| Compound | Symmetry | Case | Theory | Remark | Result |
|---|---|---|---|---|---|
| CuZn<sub>5</sub>O<sub>6</sub> | P-4m2 | - | PBEsol | - | near-Fermi-level density of states (DOS, window half-width ≈ 0.4 eV) 0.238 states/eV per atom; electron spin polarization in an energy window around E<sub>F</sub> -54.15 %; highest spin moment of any atom 0.547 μ_B |
| Si11C | Pm | +0.5% biaxial strain in the (001) plane | r2SCAN | - | near-Fermi-level density of states (DOS, window half-width ≈ 0.4 eV) 0.043 states/eV per atom; strain energy per atom 0.634 meV per atom; mean in-plane normal stress in the tension-positive convention 1.147 GPa |
| La<sub>5</sub>Pb<sub>3</sub> | P6<sub>3</sub>/mcm | - | revPBE | - | near-Fermi-level density of states (DOS, window half-width ≈ 0.4 eV) 1.056 states/eV per atom |
| Nb<sub>2</sub>TaGeO<sub>8</sub> | Pmm2 | pressurized to 4 GPa | PBE | - | near-Fermi-level density of states (DOS, window half-width ≈ 0.4 eV) 0.363 states/eV per atom |
| Be5Fe2Al4 | C2/m | -2.4% biaxial strain in the (001) plane | WC | - | near-Fermi-level density of states (DOS, window half-width ≈ 0.4 eV) 0.371 states/eV per atom |
| TaNbSSe<sub>3</sub> | P3m1 | -1.5% biaxial strain parallel to (0001) | PBE+D3(BJ) | doubtful | near-Fermi-level density of states (DOS, window half-width ≈ 0.4 eV) 0.670 states/eV per atom |
| AlB<sub>5</sub>P<sub>6</sub> | Amm2 | - | r2SCAN | - | near-Fermi-level density of states (DOS, window half-width ≈ 0.4 eV) 0.050 states/eV per atom |
| monoclinic Cr<sub>3</sub>Te<sub>4</sub> | - | nonmagnetic calculation | PBEsol | - | near-Fermi-level density of states (DOS, window half-width ≈ 0.4 eV) 1.044 states/eV per atom; ΔE vs. ferromagnetic start 336.1 meV per Cr atom |
| Zr3Mo2AlN6 | P3m1 | +3% uniaxial strain along [0001] | PBE | - | near-Fermi-level density of states (DOS, window half-width ≈ 0.4 eV) 0.344 states/eV per atom |
| MgCdCu4O6 | Cm | - | PBE | doubtful | near-Fermi-level density of states (DOS, window half-width ≈ 0.4 eV) 0.855 states/eV per atom; electron spin polarization in an energy window around E<sub>F</sub> -20.18 % |
| Nb<sub>4</sub>Zn<sub>3</sub>In<sub>6</sub>Si<sub>3</sub> | Pmm2 | - | PBEsol | - | near-Fermi-level density of states (DOS, window half-width ≈ 0.4 eV) 0.356 states/eV per atom |
| GeSi<sub>14</sub>C | P3m1 | uniaxial [11-20] strain of +1.6%, laterally clamped | PBEsol | - | near-Fermi-level density of states (DOS, window half-width ≈ 0.4 eV) 0.078 states/eV per atom; strain energy per atom 2.367 meV per atom; uniaxial stress σ (positive in tension) 2.564 GPa |
| W<sub>2</sub>ReO<sub>9</sub> | P-3m1 | - | PBEsol | - | near-Fermi-level density of states (DOS, window half-width ≈ 0.4 eV) 0.140 states/eV per atom |
| CdZnO2 | P4mm | on the lattice of CdSnO2 | optB86b-vdW | doubtful | near-Fermi-level density of states (DOS, window half-width ≈ 0.4 eV) 0.138 states/eV per atom |
| La3Ru8B6 | Fmmm | +5.4% shear strain between [100] and [001] | BLYP | - | near-Fermi-level density of states (DOS, window half-width ≈ 0.4 eV) 0.657 states/eV per atom |
| ordered Hf<sub>0.25</sub>Ti<sub>0.75</sub>Si<sub>2</sub> | C222 | - | LDA | - | near-Fermi-level density of states (DOS, window half-width ≈ 0.4 eV) 0.338 states/eV per atom |
| IrCo | R-3m | - | LDA | - | near-Fermi-level density of states (DOS, window half-width ≈ 0.4 eV) 1.282 states/eV per atom; highest spin moment of any atom 1.303 μ_B |
| LaOs<sub>4</sub>Sb<sub>12</sub> | Im-3 | pressurized to 8 GPa | LDA | doubtful | near-Fermi-level density of states (DOS, window half-width ≈ 0.4 eV) 0.308 states/eV per atom |
| RuCo<sub>2</sub>TiSi<sub>8</sub> | P4/mmm | - | SCAN | - | near-Fermi-level density of states (DOS, window half-width ≈ 0.4 eV) 0.224 states/eV per atom |
| Sr<sub>5</sub>Bi<sub>3</sub> | P6<sub>3</sub>/mcm | - | r2SCAN | - | near-Fermi-level density of states (DOS, window half-width ≈ 0.4 eV) 0.272 states/eV per atom |
| NbW<sub>3</sub>S<sub>2</sub>Se<sub>6</sub> | Cm | under biaxial strain of +1.6% in the (001) plane, other dimensions fixed | PBE+D3(BJ) | doubtful: the average over energy may be far from the value at the Fermi level itself, and can even change the other way | near-Fermi-level density of states (DOS, window half-width ≈ 0.4 eV) 0.270 states/eV per atom |
| TiSn<sub>3</sub>S<sub>4</sub>Se<sub>4</sub> | C2/m | +2% biaxial strain parallel to (010) | revTPSS | - | near-Fermi-level density of states (DOS, window half-width ≈ 0.4 eV) 0.244 states/eV per atom |
| Ge2Si5C5 | Cm | at 1.5 GPa | PBE | doubtful | near-Fermi-level density of states (DOS, window half-width ≈ 0.4 eV) 0.128 states/eV per atom |
| W<sub>2</sub>Nb<sub>2</sub>Se<sub>3</sub>Te<sub>5</sub> | P3m1 | - | LDA | doubtful | near-Fermi-level density of states (DOS, window half-width ≈ 0.4 eV) 0.470 states/eV per atom |